Formula, Symmetry, Theory, Heat of formation [eV/atom]
CrRhAs, P-62m, r²SCAN, -0.4
Li12FeCr3Ti4O20, Pm, r²SCAN+U, -2.6
CoAsO4, I41md, r²SCANh, -1.3
Nb2LaBaO7, Imma, r²SCAN, -3.2
MgIn2Ga, P63/mmc, r²SCAN, 0.1
ReN, P-3m1, r²SCAN, 0.1
ZrPdO3, C2, r²SCAN, -2.4
PdZrSi, Pnma, r²SCAN, -1.0